r²SCAN+rVV10 gives PbPmInBr6 in P-31c an average Bader volume per Pb atom of 25.3 Å³, an average Bader volume per Pm atom of 19.0 Å³, an average Bader volume per In atom of 31.8 Å³ and an average Bader volume per Br atom of 42.0 Å³.

r²SCAN predicts that Rh2PdSn4 in R-3m has a reflectance dip wavelength of 560 nm and a reflectance at the dip of 48 %.

r²SCAN predicts that K4Au7Ge2 in R-3m, #166 has a nearest-neighbour bond length d(Au–Ge) of 2.44 angstrom, a first-neighbor distance r(Au–Au) of 2.77 angstrom and a nearest-neighbour bond length d(K–Au) of 3.45 angstrom.

r²SCAN+rVV10 predicts that NbC2H6SeCl5 in Cmc21, #36 has a formation energy of -0.74 eV/atom.

r²SCAN gives Y2PtGa3 in Cm, #8 a modulus of rigidity (G) of 53.0 GPa, a Young's modulus of 135 GPa, a Poisson's ratio ν of 0.27, a crystal density of 8.12 g/cm³, a modulus of hydrostatic compression of 97.5 GPa and a universal anisotropy index (5G_V/GR + KV/KR − 6) of 0.31.

r²SCAN predicts that Mg2PtGe2 in C2/m has a reflectance (λ = 450 nm) of 52 %, a reflectance (λ = 550 nm) of 49 %, a reflectance (λ = 633 nm) of 49 % and a reflectance (λ = 650 nm) of 49 %.

r²SCAN+rVV10 gives TlSrInTe3 in Cmcm, #63 a theoretical Eg^dir (with SOC) of 0.97 eV.

r²SCAN+U predicts that Tl3CdMn2F9 in P-3m1 has a nearest-neighbour bond length d(Mn–F) of 2.11 angstrom, a nearest-neighbour bond length d(Cd–F) of 2.22 angstrom and a nearest-neighbour bond length d(Tl–F) of 3.02 angstrom.

r²SCAN+rVV10 gives Y2ZrS5 in Cmcm a ΔE(VB1–VB2) of 0.58 eV.

r²SCAN predicts that Ba2PdCu3Sb4 in P-4m2, #115 has a reflectance dip wavelength of 610 nm and a reflectance at the dip of 33 %.

HSE gives aluminum oxide in Cmc21, #36 a theoretical minimum direct band gap of 6.06 eV and a theoretical band gap with SOC of 6.05 eV. In experiments on Al2O3 (phase not stated), the band gap is 8.8 eV (direct). In experiments on Al2O3 (α, corundum, R-3c), the band gap is 8.75 eV.

r²SCAN predicts that MgGaSn2 in P4/mmm, #123 has a density of states at the Fermi level with spin-orbit coupling of 0.39 per eV per atom.